Simulation summary

- In8As (space group I4/mmm): r2SCAN meta-GGA ΔHf 0.04 eV per atom
- Ba3Sc2PuO9 (space group P-3m1): r2SCAN meta-GGA net magnetization 0.11 T